crystal  space group  theory  E_f [eV/atom]
orthorhombic ThNbC₂  No. 62  DFT-r2SCAN  -0.55